First-principles data

Within optPBE-vdW, LuScMn₂Ru₂Si₂Ge₂ in P2 (superlattice with a 2 + 2 repeat) is found to have an average DOS within approximately ±0.4 eV of the Fermi level of 0.505 states/eV per atom, a spin polarization P close to the Fermi level of -3.59 % and a maximum spin magnetic moment on a single atom of 2.681 μ_B. MgAu₂Al in P6₃/mmc was studied in optB88-vdW, where its average DOS within approximately ±0.4 eV of the Fermi level equals 0.219 states/eV per atom. IrCd₄ in Ccce was studied in GGA-PBEsol, where its average DOS within approximately ±0.4 eV of the Fermi level equals 0.446 states/eV per atom. CoNi₂InSb in P6̄m2 was studied in GGA-PBEsol, where its average DOS within approximately ±0.4 eV of the Fermi level equals 0.834 states/eV per atom. Within DFT-LDA, Pd₆AlIn in Fm3̄m (superlattice with a 1 + 1 repeat) is found to have an average DOS within approximately ±0.4 eV of the Fermi level of 0.772 states/eV per atom. Zr₂InGa in Cmmm was studied in r²SCAN+rVV10, where its average DOS within approximately ±0.4 eV of the Fermi level equals 0.602 states/eV per atom. ScNi₄Zn in F4̄3m was studied in AM05, where its average DOS within approximately ±0.4 eV of the Fermi level equals 0.773 states/eV per atom. platinum digermanide in Pnnm was studied in HISS, where its average DOS within approximately ±0.4 eV of the Fermi level equals 0.262 states/eV per atom.